DFT results

With GGA-PBE, we obtain for AgCrS₂ (silver chromium disulfide) [R3m] (-2% [0001] uniaxial strain) a net magnetic moment μ of 0.75 μB per atom.
With GGA-PBEsol, we obtain for MnCoP [Pnma] (-0.5% biaxial strain in the (100) plane) a net magnetic moment μ of 0.96 μB per atom. In experiments on unstrained MnCoP (Pnma), the saturation moment per atom is 1 μB (approximate).
With GGA-PBE, we obtain for La₂Ni₉Al [Cmmm] a net magnetic moment μ of 0.02 μB per atom.
Calculations on CrPtS₄ [P2/m] ([001] axis strained by +1.5%, remaining dimensions unchanged) with GGA-PBE yield a net magnetic moment μ of 0.41 μB per atom.